a-Sc0.4O0.6, v_O center, averaged over sites by r2SCAN (remark: the same calculation in HSE06 failed its lab check; a learned potential made the glass) → charge-state transition level (+2/+1) referenced to the VBM 3.41 eV, charge-state transition level (+1/0) referenced to the VBM 3.56 eV, acceptor ionization energy (0/−1) 4.14 eV, charge-state transition level (−1/−2) referenced to the VBM 4.25 eV, charge-state transition level (+2/0) referenced to the VBM 3.49 eV, charge-state transition level (0/−2) referenced to the VBM 4.19 eV
amorphous La2O3, Zr on La's site, mean over sites by r2SCAN (remark: the same calculation in HSE06 failed its lab check; a learned potential made the glass) → charge-state transition level (+1/0) referenced to the VBM 3.44 eV, acceptor ionization energy (0/−1) 3.44 eV, charge-state transition level (+1/−1) referenced to the VBM 3.44 eV
amorphous Si3N4, Lu on Si's site, mean over sites by HSE06 (remark: this method failed its lab check in oxides; a learned potential made the glass; the carrier often lies away from the defect) → acceptor ionization energy (0/−1) 0.55 eV, charge-state transition level (0/−1) under the CBM 3.66 eV
a-Zr0.3333O0.6667, Cu_i center, averaged over sites by r2SCAN (remark: the same calculation in HSE06 failed its lab check; a learned potential made the glass) → charge-state transition level (+3/+2) referenced to the VBM 0.39 eV, charge-state transition level (+2/+1) referenced to the VBM 1.30 eV, charge-state transition level (+1/0) referenced to the VBM 3.66 eV, acceptor ionization energy (0/−1) 3.22 eV, charge-state transition level (+1/−1) referenced to the VBM 3.44 eV